Formula, Symmetry, Functional, Remark, ΔH_mix relative to Sr2As2O2Te3 (C2/m) and Sr2As2O2Se3 (C2/m) [meV per atom]
Sr2As2O2Te2Se, C2/m, GGA-PBEsol, doubtful: the cell and its end members may not have kept one structure, -10.72